DFT results

HSE predicts that In substituting for Al (site 1 of 6) in Al₂AsSb (space group Pm, no. 6) (1 in 12) (remark: doubtful: it includes the strain energy of another functional's geometry) has a ΔE_sub of 0.49 eV.